| crystal | case | theory | minimum of the two new Ge-O bond lengths in the product [Å] | length of the longer of the two newly formed Ge-O bonds in the product [Å] |
|---|---|---|---|---|
| Ge(110), with one H on each top Ge atom | etch step (*Ge)(*GeH)2GeH + N2O(g) → (*Ge)(*GeH)GeH-O-*GeH + N2(g) (N2O inserting O into the Ge-Ge chain bond), 1.36 nm² cell | r2SCAN+rVV10 | 1.78 | 1.78 |